Simulation summary

| formula | symmetry | case | theory | remark | E_form [eV atom⁻¹] |
|---|---|---|---|---|---|
| tetragonal Ca2NiIn2O6 | #139 | - | PBE+U | - | -2.1 |
| In2TeSe | - | two-dimensional crystal | r²SCAN+D3(BJ) | doubtful: it includes the strain energy of another functional's geometry | -0.5 |
| tetragonal RuCoNi2Si8 | #123 | - | BLYP | doubtful: it includes the strain energy of another functional's geometry | -0.1 |
| LiHTaNbO6 | R3 | - | DFT (PBEsol) | - | -2.3 |
| Cs3CrF7 | P4/mbm | - | PBE+U | - | -3.0 |
| trigonal Sn2SeTe3 | #156 | - | rev-vdW-DF2 | - | -0.1 |
| cubic Ag2AuSn | #225 | - | DFT-LDA | doubtful: it includes the strain energy of another functional's geometry | 0.1 |
| trigonal Mg2SSe | #156 | - | DFT (PBEsol) | - | -1.3 |
| tetragonal In2GaP3 | #119 | - | DFT (PBE) | - | -0.3 |
| monoclinic PdNi | #12 | - | MACE-MPA-0 (machine-learned potential) | - | 0.0 |
| SnAsSe | - | two-dimensional crystal | DFT (r2SCAN) | - | -0.2 |
| GaAlPAs | R3m | - | DFT-LDA | - | -0.5 |
| tetragonal MoCu | #123 | - | PET-OMAD-S (machine-learned potential) | - | 0.2 |
| orthorhombic FeCo2NiB4 | #38 | - | DFT (PBEsol) | - | -0.4 |
| tetragonal Bi4P | #139 | - | DFT (PBE) | - | 0.2 |
| WMo3Ag2Pt2 | Pmm2 | - | rSCAN | doubtful: it includes the strain energy of another functional's geometry | 0.2 |
| rhombohedral TaRu | #166 | - | PET-OMAD-S (machine-learned potential) | - | -0.1 |
| trigonal ZrSiC2 | #156 | - | DFT (PBE) | doubtful: it includes the strain energy of another functional's geometry | -0.1 |
| CoNiSn | P3m1 | - | rSCAN | doubtful: it includes the strain energy of another functional's geometry | 0.0 |
| TiMoN | P3m1 | - | DFT (PBEsol) | - | -1.0 |
| tetragonal TlAuAs2 | #123 | - | DFT (PBEsol) | - | 0.2 |
| BaSnS3 | P63/mmc | - | DFT (PBEsol) | - | -1.1 |
| tetragonal Ga5P2As2Sb | #119 | - | DFT (PBEsol) | - | -0.3 |
| rhombohedral SrAsFeSnO6 | #146 | - | DFT (PBE) | - | -1.6 |